Relaxed structures from a DFT study of interstitial Mg at the threading edge (a-type) dislocation in AlN (P63mc)

They can include metastable forms and reference structures, such as a clean host or a free molecule. Learned potentials proposed many of the starting structures, and made any amorphous part.

The defect in the dipole's cell (Al340MgN340, charge +1, net moment 1 μB), relaxed in r2SCAN:
681
Lattice="26.4386 0 -0.0002 1.6211 26.9622 -0.0001 0 0 9.9566" pbc="T T T"
Al 20.708 13.585 0.002
Al 22.205 16.175 0.013
Al 19.319 16.447 0.008
Al 16.406 16.691 0.006
Al 18.029 19.346 0.036
Al 15.051 19.529 0.006
Al 16.816 22.151 0.003
Al 18.711 24.707 0.005
Al 20.956 18.982 0.052
Al 19.842 22.077 0.078
N 8.983 9.062 1.819
N 25.105 16.365 1.849
N 23.616 18.896 1.791
N 24.444 21.895 1.806
N 27.567 22.11 1.849
N 22.175 0.139 1.903
N 18.902 0.176 1.908
N 25.495 0.273 1.894
N 2.381 0.448 1.892
N 15.569 0.381 1.906
N 5.691 0.614 1.896
N 12.253 0.581 1.903
N 8.971 0.681 1.901
N 20.557 2.813 1.898
N 23.791 2.826 1.896
N 0.633 2.944 1.894
N 17.313 2.896 1.902
N 3.951 3.117 1.895
N 14.006 3.084 1.902
N 7.308 3.319 1.9
N 10.654 3.307 1.903
N 19.001 5.515 1.896
N 22.176 5.476 1.893
N 25.363 5.519 1.892
N 15.797 5.636 1.901
N 2.155 5.65 1.895
N 5.454 5.87 1.903
N 12.511 5.859 1.908
N 8.981 6.252 1.932
N 20.654 8.186 1.887
N 23.716 8.181 1.884
N 17.613 8.283 1.888
N 26.771 8.272 1.881
N 3.334 8.461 1.877
N 14.627 8.466 1.884
N 11.754 8.749 1.857
N 6.209 8.753 1.853
N 22.189 10.881 1.879
N 25.175 10.933 1.875
N 19.21 10.956 1.884
N 1.686 11.112 1.873
N 16.273 11.141 1.885
N 4.588 11.369 1.868
N 13.372 11.377 1.875
N 7.485 11.618 1.854
N 10.479 11.619 1.857
N 20.718 13.612 1.88
N 23.671 13.587 1.869
N 17.805 13.817 1.888
N 26.599 13.758 1.867
N 3.06 14.019 1.87
N 14.897 14.041 1.885
N 5.987 14.232 1.866
N 11.973 14.24 1.874
N 8.981 14.307 1.867
N 22.2 16.232 1.875
N 19.316 16.469 1.892
N 1.538 16.678 1.869
N 16.416 16.715 1.896
N 4.48 16.875 1.869
N 13.475 16.893 1.885
N 7.472 16.979 1.872
N 10.485 16.985 1.877
N 20.873 19.073 1.875
N 26.389 19.334 1.866
N 18.003 19.374 1.915
N 2.907 19.518 1.867
N 15.042 19.547 1.895
N 5.923 19.634 1.874
N 8.974 19.681 1.88
N 12.024 19.651 1.886
N 19.918 21.972 1.895
N 4.246 22.236 1.876
N 16.8 22.15 1.898
N 7.393 22.325 1.884
N 10.538 22.341 1.89
N 13.675 22.28 1.897
N 22.155 24.366 1.924
N 25.57 24.566 1.895
N 18.724 24.654 1.916
N 2.46 24.76 1.886
N 15.425 24.845 1.906
N 5.727 24.905 1.889
N 8.962 24.986 1.893
N 12.183 24.966 1.899
Al 26.159 21.125 2.447
Al 18.924 1.999 2.479
Al 22.173 1.96 2.476
Al 25.457 2.07 2.474
Al 2.329 2.237 2.474
Al 15.621 2.181 2.481
Al 5.66 2.415 2.475
Al 12.294 2.386 2.48
Al 8.977 2.494 2.477
Al 20.58 4.617 2.479
Al 23.777 4.628 2.477
Al 0.568 4.735 2.477
Al 17.374 4.701 2.481
Al 3.845 4.902 2.479
Al 14.112 4.877 2.483
Al 7.208 5.109 2.499
Al 10.761 5.098 2.502
Al 19.101 7.312 2.484
Al 22.184 7.272 2.481
Al 25.273 7.315 2.48
Al 1.905 7.439 2.481
Al 16.049 7.431 2.486
Al 4.905 7.631 2.483
Al 13.059 7.625 2.487
Al 7.726 7.937 2.49
Al 10.236 7.932 2.491
Al 20.679 9.975 2.484
Al 23.698 9.969 2.48
Al 17.685 10.078 2.486
Al 26.704 10.063 2.478
Al 3.223 10.254 2.475
Al 14.741 10.265 2.482
Al 6.12 10.524 2.471
Al 11.843 10.523 2.476
Al 8.982 10.758 2.471
Al 19.208 12.736 2.488
Al 22.189 12.654 2.482
Al 25.18 12.709 2.475
Al 1.684 12.899 2.472
Al 16.282 12.935 2.486
Al 4.589 13.153 2.471
Al 13.373 13.163 2.481
Al 7.502 13.366 2.475
Al 10.461 13.367 2.478
Al 23.688 15.341 2.477
Al 20.697 15.371 2.493
Al 26.624 15.53 2.468
Al 17.793 15.602 2.494
Al 3.073 15.808 2.469
Al 14.888 15.831 2.488
Al 6.004 16.002 2.473
Al 11.955 16.011 2.482
Al 8.979 16.073 2.477
Al 22.187 17.962 2.488
Al 25.12 18.1 2.456
Al 19.354 18.244 2.5
Al 1.504 18.468 2.465
Al 16.459 18.505 2.501
Al 4.451 18.657 2.469
Al 13.5 18.676 2.487
Al 7.461 18.757 2.474
Al 10.49 18.763 2.479
Al 23.644 20.496 2.538
Al 18.268 21.158 2.484
Al 2.736 21.296 2.46
Al 15.189 21.33 2.488
Al 5.846 21.416 2.467
Al 12.085 21.435 2.48
Al 8.968 21.464 2.474
Al 23.962 23.645 2.461
Al 20.331 23.709 2.488
Al 17.007 23.932 2.487
Al 27.307 23.877 2.457
Al 4.135 24.02 2.464
Al 7.363 24.113 2.471
Al 10.564 24.132 2.476
Al 13.767 24.069 2.481
Al 22.156 26.24 2.476
Al 18.806 26.449 2.484
Al 25.493 26.364 2.471
Al 2.385 26.543 2.47
Al 15.486 26.642 2.481
Al 5.691 26.697 2.47
Al 8.962 26.784 2.474
Al 12.21 26.766 2.478
Mg 21.072 20.757 2.967
N 22.989 20.66 4.194
N 7.695 7.845 4.341
N 10.268 7.84 4.343
N 8.982 10.729 4.327
N 7.509 13.346 4.349
N 25.036 18.157 4.328
N 18.92 2.013 4.391
N 22.173 1.973 4.388
N 25.455 2.091 4.383
N 15.622 2.199 4.392
N 2.326 2.262 4.383
N 5.662 2.44 4.389
N 12.292 2.408 4.395
N 8.978 2.514 4.392
N 20.581 4.626 4.383
N 23.777 4.64 4.381
N 17.377 4.712 4.386
N 0.564 4.752 4.38
N 3.838 4.923 4.384
N 14.118 4.894 4.39
N 7.221 5.14 4.393
N 10.746 5.129 4.396
N 19.107 7.309 4.376
N 22.184 7.273 4.374
N 25.268 7.316 4.371
N 1.89 7.433 4.367
N 16.064 7.42 4.375
N 4.872 7.607 4.361
N 13.092 7.598 4.366
N 20.677 9.968 4.372
N 23.699 9.964 4.368
N 17.68 10.063 4.374
N 26.707 10.054 4.364
N 3.226 10.238 4.362
N 14.736 10.244 4.371
N 6.124 10.496 4.351
N 11.84 10.494 4.356
N 22.187 12.648 4.367
N 19.195 12.721 4.374
N 25.187 12.703 4.36
N 1.694 12.888 4.36
N 16.268 12.915 4.376
N 4.602 13.133 4.358
N 13.36 13.141 4.368
N 10.453 13.348 4.353
N 23.685 15.342 4.352
N 20.679 15.355 4.37
N 26.617 15.537 4.354
N 17.779 15.583 4.384
N 3.079 15.79 4.358
N 14.878 15.812 4.378
N 6.01 15.989 4.357
N 11.947 15.996 4.367
N 8.979 16.062 4.36
N 22.139 17.951 4.354
N 19.33 18.223 4.393
N 1.472 18.453 4.352
N 16.46 18.491 4.391
N 4.438 18.648 4.361
N 13.5 18.666 4.379
N 7.456 18.753 4.366
N 10.488 18.758 4.371
N 18.298 21.144 4.397
N 25.962 21.093 4.361
N 2.675 21.294 4.371
N 15.206 21.329 4.396
N 5.827 21.421 4.373
N 12.091 21.438 4.384
N 8.965 21.469 4.377
N 23.918 23.647 4.385
N 20.366 23.659 4.409
N 17.023 23.936 4.406
N 27.276 23.871 4.375
N 4.122 24.031 4.377
N 7.36 24.127 4.38
N 10.567 24.144 4.385
N 13.775 24.081 4.393
N 22.146 26.248 4.398
N 25.485 26.378 4.387
N 18.813 26.455 4.397
N 2.377 26.561 4.382
N 5.69 26.719 4.383
N 15.489 26.66 4.395
N 8.964 26.804 4.386
N 12.212 26.784 4.391
Al 5.44 5.879 4.939
Al 12.523 5.867 4.942
Al 8.979 6.309 4.861
Al 8.983 9.002 4.941
Al 18.896 0.211 4.969
Al 22.177 0.169 4.963
Al 25.497 0.302 4.962
Al 15.564 0.408 4.972
Al 2.381 0.476 4.962
Al 5.692 0.638 4.962
Al 12.249 0.605 4.968
Al 8.97 0.701 4.963
Al 20.558 2.835 4.965
Al 17.31 2.923 4.966
Al 23.794 2.85 4.962
Al 0.634 2.971 4.961
Al 3.95 3.144 4.959
Al 14.005 3.11 4.964
Al 7.308 3.346 4.954
Al 10.652 3.334 4.957
Al 19.005 5.525 4.965
Al 22.178 5.488 4.964
Al 25.362 5.534 4.96
Al 15.805 5.647 4.961
Al 2.146 5.664 4.955
Al 20.655 8.183 4.969
Al 23.717 8.18 4.966
Al 17.615 8.275 4.97
Al 26.769 8.268 4.964
Al 3.329 8.448 4.963
Al 14.632 8.449 4.969
Al 6.214 8.717 4.954
Al 11.75 8.712 4.957
Al 19.202 10.939 4.975
Al 22.189 10.87 4.972
Al 25.182 10.923 4.966
Al 1.696 11.097 4.963
Al 16.261 11.118 4.973
Al 4.602 11.345 4.96
Al 13.358 11.351 4.968
Al 7.497 11.588 4.959
Al 10.467 11.588 4.962
Al 20.707 13.59 4.98
Al 23.676 13.576 4.969
Al 26.609 13.748 4.963
Al 17.786 13.789 4.98
Al 3.079 13.994 4.96
Al 14.877 14.015 4.974
Al 6.003 14.21 4.961
Al 11.957 14.216 4.969
Al 8.981 14.288 4.963
Al 22.187 16.209 4.972
Al 19.297 16.432 4.998
Al 25.093 16.38 4.963
Al 1.551 16.651 4.958
Al 16.397 16.688 4.985
Al 4.49 16.856 4.961
Al 13.461 16.873 4.977
Al 7.475 16.967 4.964
Al 10.479 16.971 4.969
Al 23.513 18.98 4.96
Al 17.994 19.35 5.003
Al 26.36 19.297 4.951
Al 2.889 19.499 4.961
Al 15.036 19.531 4.989
Al 5.917 19.627 4.964
Al 12.02 19.643 4.976
Al 8.971 19.676 4.968
Al 24.223 21.864 4.968
Al 27.478 22.089 4.966
Al 4.222 22.241 4.962
Al 16.803 22.151 5.003
Al 7.386 22.332 4.965
Al 10.536 22.347 4.97
Al 13.675 22.285 4.98
Al 22.145 24.419 4.971
Al 25.557 24.583 4.959
Al 18.72 24.671 4.99
Al 2.45 24.775 4.96
Al 5.725 24.923 4.962
Al 15.422 24.866 4.979
Al 8.962 25.002 4.965
Al 12.181 24.983 4.97
Al 20.824 18.976 5.135
Al 19.85 21.968 5.15
N 11.755 8.749 6.836
N 6.209 8.753 6.832
N 8.983 9.062 6.797
N 4.588 11.369 6.846
N 7.485 11.618 6.833
N 10.479 11.62 6.835
N 23.672 13.586 6.845
N 26.594 13.769 6.847
N 3.06 14.02 6.848
N 5.987 14.232 6.845
N 8.981 14.307 6.845
N 22.202 16.212 6.829
N 25.088 16.398 6.838
N 1.537 16.678 6.846
N 4.478 16.875 6.848
N 23.57 18.986 6.812
N 26.375 19.319 6.828
N 2.892 19.512 6.845
N 22.171 0.139 6.88
N 18.9 0.184 6.887
N 25.486 0.26 6.874
N 2.375 0.44 6.871
N 15.568 0.382 6.883
N 5.689 0.611 6.874
N 12.254 0.579 6.882
N 8.971 0.679 6.879
N 20.558 2.814 6.876
N 23.791 2.825 6.874
N 0.631 2.939 6.872
N 17.312 2.899 6.88
N 3.949 3.114 6.874
N 14.006 3.085 6.88
N 7.308 3.318 6.878
N 10.654 3.307 6.881
N 19.001 5.515 6.874
N 22.177 5.476 6.871
N 25.363 5.519 6.87
N 2.154 5.649 6.873
N 15.796 5.637 6.88
N 5.453 5.869 6.881
N 12.511 5.86 6.886
N 8.981 6.252 6.911
N 20.654 8.187 6.865
N 23.717 8.181 6.862
N 17.614 8.284 6.867
N 26.771 8.273 6.859
N 3.334 8.462 6.855
N 14.627 8.468 6.862
N 22.19 10.882 6.857
N 25.176 10.934 6.852
N 19.21 10.958 6.862
N 1.684 11.115 6.852
N 16.275 11.145 6.864
N 13.373 11.377 6.854
N 20.717 13.614 6.858
N 17.811 13.829 6.87
N 14.899 14.043 6.863
N 11.974 14.24 6.852
N 19.338 16.508 6.884
N 16.421 16.718 6.873
N 13.478 16.893 6.863
N 7.471 16.98 6.85
N 10.486 16.985 6.856
N 20.964 19.164 6.942
N 18.031 19.378 6.886
N 15.054 19.544 6.876
N 5.917 19.633 6.852
N 12.028 19.65 6.866
N 8.973 19.68 6.859
N 24.125 21.799 6.871
N 19.959 21.969 6.942
N 16.837 22.131 6.9
N 27.445 22.064 6.86
N 4.213 22.226 6.859
N 7.384 22.322 6.864
N 10.538 22.34 6.869
N 13.685 22.276 6.878
N 22.136 24.39 6.896
N 25.533 24.529 6.874
N 2.438 24.738 6.866
N 18.731 24.657 6.896
N 15.432 24.839 6.886
N 5.719 24.898 6.868
N 8.961 24.983 6.872
N 12.185 24.964 6.878
Al 6.12 10.524 7.45
Al 8.982 10.759 7.449
Al 1.681 12.905 7.45
Al 4.588 13.153 7.45
Al 26.612 15.549 7.445
Al 3.069 15.809 7.448
Al 25.068 18.165 7.431
Al 1.48 18.47 7.442
Al 4.441 18.658 7.447
Al 25.928 21.062 7.419
Al 2.675 21.286 7.434
Al 5.829 21.414 7.445
Al 23.887 23.618 7.442
Al 27.271 23.848 7.439
Al 4.122 24.011 7.444
Al 7.359 24.111 7.449
Al 25.479 26.343 7.447
Al 2.375 26.528 7.447
Al 5.687 26.692 7.449
Al 18.923 2.003 7.457
Al 22.173 1.959 7.453
Al 25.453 2.062 7.452
Al 2.325 2.231 7.452
Al 15.62 2.182 7.458
Al 5.658 2.413 7.453
Al 12.294 2.385 7.458
Al 8.977 2.493 7.455
Al 20.58 4.618 7.457
Al 23.778 4.627 7.455
Al 0.567 4.733 7.455
Al 17.373 4.702 7.459
Al 3.844 4.9 7.457
Al 14.112 4.877 7.462
Al 7.207 5.108 7.477
Al 10.761 5.098 7.48
Al 19.101 7.313 7.462
Al 22.184 7.273 7.459
Al 25.273 7.315 7.458
Al 1.905 7.438 7.459
Al 16.049 7.432 7.465
Al 4.904 7.631 7.461
Al 13.06 7.626 7.465
Al 7.726 7.936 7.468
Al 10.236 7.932 7.469
Al 20.679 9.975 7.462
Al 23.698 9.969 7.458
Al 17.686 10.079 7.464
Al 26.704 10.064 7.456
Al 3.222 10.256 7.453
Al 14.742 10.268 7.461
Al 11.843 10.524 7.454
Al 19.209 12.738 7.467
Al 22.19 12.655 7.46
Al 25.181 12.71 7.453
Al 16.286 12.943 7.464
Al 13.375 13.164 7.459
Al 7.502 13.366 7.453
Al 10.462 13.368 7.456
Al 23.69 15.339 7.453
Al 20.702 15.373 7.471
Al 17.808 15.623 7.472
Al 14.895 15.834 7.466
Al 6.002 16.003 7.452
Al 11.957 16.011 7.46
Al 8.98 16.074 7.455
Al 22.21 17.921 7.457
Al 19.415 18.313 7.501
Al 16.487 18.51 7.475
Al 13.508 18.676 7.465
Al 7.457 18.758 7.452
Al 10.491 18.764 7.457
Al 22.754 20.53 7.474
Al 18.376 21.149 7.477
Al 15.212 21.327 7.464
Al 12.09 21.434 7.458
Al 8.965 21.464 7.452
Al 20.349 23.68 7.464
Al 17.026 23.923 7.459
Al 10.564 24.13 7.455
Al 13.772 24.066 7.459
Al 22.149 26.245 7.453
Al 18.808 26.449 7.456
Al 15.489 26.638 7.458
Al 8.962 26.783 7.452
Al 12.211 26.765 7.456
N 25.269 7.315 9.349
N 1.891 7.432 9.345
N 4.873 7.607 9.339
N 13.092 7.599 9.344
N 7.696 7.845 9.32
N 10.268 7.84 9.321
N 23.7 9.962 9.346
N 26.709 10.052 9.342
N 3.227 10.237 9.34
N 14.738 10.246 9.349
N 6.125 10.496 9.329
N 11.84 10.495 9.335
N 8.983 10.729 9.306
N 22.188 12.643 9.345
N 25.192 12.695 9.337
N 1.697 12.886 9.337
N 4.603 13.133 9.336
N 13.362 13.143 9.346
N 7.51 13.346 9.328
N 10.455 13.348 9.331
N 23.697 15.319 9.331
N 26.625 15.531 9.329
N 3.081 15.791 9.337
N 6.011 15.989 9.336
N 11.95 15.997 9.345
N 8.98 16.062 9.338
N 22.205 17.873 9.315
N 25.066 18.147 9.304
N 1.477 18.455 9.335
N 4.441 18.649 9.339
N 7.459 18.753 9.344
N 10.492 18.758 9.349
N 25.93 21.075 9.329
N 2.671 21.291 9.34
N 5.827 21.42 9.349
N 18.921 2.018 9.37
N 22.174 1.975 9.366
N 25.455 2.089 9.36
N 15.62 2.205 9.37
N 2.326 2.261 9.361
N 5.662 2.44 9.367
N 12.292 2.409 9.373
N 8.978 2.514 9.37
N 20.581 4.627 9.362
N 23.777 4.641 9.359
N 17.377 4.714 9.365
N 0.564 4.752 9.358
N 3.838 4.922 9.362
N 14.117 4.896 9.368
N 7.221 5.139 9.371
N 10.746 5.129 9.374
N 19.107 7.31 9.354
N 22.184 7.273 9.352
N 16.064 7.421 9.353
N 20.677 9.967 9.35
N 17.68 10.063 9.352
N 19.195 12.72 9.351
N 16.272 12.921 9.353
N 20.69 15.348 9.351
N 17.794 15.598 9.359
N 14.885 15.816 9.356
N 19.394 18.266 9.377
N 16.49 18.497 9.37
N 13.51 18.666 9.358
N 22.777 20.615 9.36
N 18.366 21.137 9.399
N 15.222 21.326 9.372
N 12.096 21.437 9.362
N 8.967 21.469 9.354
N 23.896 23.641 9.368
N 20.365 23.729 9.398
N 17.034 23.939 9.382
N 27.268 23.872 9.353
N 4.12 24.031 9.355
N 7.36 24.126 9.358
N 10.568 24.143 9.363
N 13.779 24.079 9.371
N 22.15 26.258 9.38
N 25.481 26.372 9.362
N 18.809 26.478 9.373
N 2.376 26.56 9.358
N 5.689 26.718 9.361
N 15.49 26.66 9.373
N 8.964 26.803 9.364
N 12.212 26.784 9.369
Al 8.979 6.309 9.838
Al 18.898 0.217 9.946
Al 22.18 0.172 9.94
Al 25.495 0.299 9.937
Al 15.561 0.418 9.95
Al 2.38 0.475 9.938
Al 5.692 0.638 9.939
Al 12.249 0.605 9.946
Al 8.97 0.7 9.941
Al 20.559 2.836 9.943
Al 17.31 2.925 9.944
Al 23.795 2.851 9.94
Al 0.634 2.97 9.938
Al 3.95 3.144 9.937
Al 14.004 3.113 9.942
Al 7.308 3.346 9.932
Al 10.652 3.334 9.935
Al 19.005 5.526 9.943
Al 22.178 5.488 9.942
Al 25.362 5.533 9.938
Al 15.805 5.648 9.939
Al 2.146 5.663 9.933
Al 5.44 5.879 9.917
Al 12.523 5.869 9.921
Al 20.655 8.182 9.947
Al 23.717 8.179 9.944
Al 17.615 8.275 9.949
Al 26.77 8.267 9.942
Al 3.329 8.447 9.941
Al 14.632 8.451 9.947
Al 6.214 8.717 9.932
Al 11.75 8.713 9.936
Al 8.983 9.002 9.919
Al 22.19 10.867 9.95
Al 25.184 10.918 9.945
Al 1.697 11.095 9.94
Al 4.603 11.344 9.938
Al 13.359 11.352 9.946
Al 7.497 11.588 9.937
Al 10.467 11.589 9.94
Al 23.682 13.562 9.949
Al 26.612 13.745 9.938
Al 3.08 13.994 9.937
Al 6.004 14.21 9.939
Al 11.958 14.217 9.947
Al 8.981 14.289 9.941
Al 25.1 16.371 9.927
Al 1.552 16.652 9.933
Al 4.491 16.857 9.938
Al 7.476 16.967 9.942
Al 10.481 16.972 9.947
Al 23.541 18.963 9.889
Al 26.364 19.302 9.922
Al 2.893 19.502 9.934
Al 5.919 19.628 9.941
Al 8.973 19.676 9.945
Al 24.194 21.825 9.865
Al 27.468 22.083 9.902
Al 4.22 22.239 9.933
Al 7.387 22.331 9.941
Al 10.538 22.347 9.947
Al 25.551 24.576 9.935
Al 2.448 24.774 9.935
Al 5.725 24.923 9.939
Al 8.962 25.002 9.943
Al 12.182 24.982 9.948
Al 19.202 10.939 9.953
Al 16.262 11.121 9.95
Al 17.791 13.796 9.955
Al 14.88 14.016 9.952
Al 13.465 16.873 9.954
Al 12.026 19.642 9.953
Al 13.682 22.283 9.955
Al 22.155 24.431 9.952
Al 15.424 24.866 9.954
